Simulation summary

## diamond cubic Si (Fd-3m), interstitial Sc, charge +1, spin 1, about C3v symmetry, nucleus: Si with 4 Si at 2.35 to 2.36 Å, 4.53 Å from the atom with the most spin, mean of 6 alike
DD-PBE0 on HSE06 geometries results
remark: the ground state is unsure
net spin on the atom (in its Voronoi cell): 0.012 electrons